DFT results

Formula; Symmetry; Case; Theory; Remark; Result
YTaReZn; #216; -; MACE-MPA-0 (machine-learned potential); without LO-TO splitting; highest zone-center phonon frequency 185 cm-1
ScCd3C; #221; using the ScAg3C cell parameters; GGA-PBEsol; doubtful; density of states within about 0.2 eV of the Fermi level 0.361 states/eV per atom
InGa3Se3S; #156; (0001) biaxial strain, ε = -2%; PET-OMat-S+D3(BJ) (machine-learned potential); -; "energy relative to the unstrained cell 6.842 meV/atom; mean in-plane stress, positive in tension -2.268 GPa"
La2NiS4; #139; -3% uniaxial deformation along [001]; GGA-PBE; -; mean transverse strain 0.753 %
cubic double perovskite MgSr2TeO6; -; -; TPSS; -; volume 12.6 Å³/atom
InB5N2Sb4; P3m1; -; r²SCAN; -; density of states within about 0.4 eV of the Fermi level 0.123 states/eV per atom
Mg2InGaAl2O8; #6; -; MACE-MPA-0 (machine-learned potential); without LO-TO splitting; highest zone-center phonon frequency 661 cm-1
ZrTaNbN3; #12; -; PET-MAD-S 1.6 (machine-learned potential); -; volume 11.3 Å³/atom
MgZnSnO4; #74; (001) biaxial strain, ε = +1.6%; SevenNet-l3i5 (machine-learned potential); -; "energy relative to the unstrained cell 2.542 meV/atom; mean in-plane stress, positive in tension 2.094 GPa"
WMoN2; #25; -0.75% uniaxial deformation along [010]; SevenNet-l3i5 (machine-learned potential); -; volume 10.4 Å³/atom
bismuth trisulfide; -; freestanding sheet; r²SCAN; -; ionization energy 6.14 eV
NaBaHfBiO6; #216; -1.5% uniaxial deformation along [110]; GGA-PBE; doubtful; hole mass (harmonic mean over directions) 1.470 m_e
CdInGaO4; #74; (100) biaxial strain, ε = -0.75%; SevenNet-0 (machine-learned potential); -; "energy relative to the unstrained cell 1.064 meV/atom; mean in-plane stress, positive in tension -1.731 GPa"
ZrVS2Se2; -; freestanding sheet; GGA-PBEsol; -; "density of states within about 0.2 eV of the Fermi level 0.521 states/eV per atom; spin polarisation near the Fermi level 60.26 %"
AgHF2; R-3m; at 8 GPa; GW (G₀W₀@PBE); -; theoretical smallest direct gap 3.815 eV
Ga4Sb3P; P-43m; -; r²SCAN; -; lowest optical phonon at the zone centre (negative if imaginary) 63.46 cm⁻¹